Simulation summary

NbWSe4, sheet by DFT-PBEsol => work function 5.41 eV
Al₂RhRu [Fm3̄m] by DFT-r2SCAN => elastic constant C44 128.7 GPa, Poisson's ratio (Hill average) 0.250, longitudinal speed of sound in a polycrystal 6.979 km/s, transverse speed of sound in a polycrystal 4.030 km/s, elastic Debye temperature 564.0 K
Au₃TlO₂ [P3̄m1] by HSE06@PBE => calculated smallest direct gap 1.889 eV
NiLu₄P [P4/mcc] by DFT-PBE => lattice constant a 6.597 Å, lattice constant c 6.150 Å